Simulation summary

hybrid DFT (HSE06) predicts that a (1 0 0)-oriented surface of orthorhombic CoNiGe (cobalt nickel germanide) [Pmc21] (slab thickness = 9.4 Å) has a computed band gap of 0.00 eV.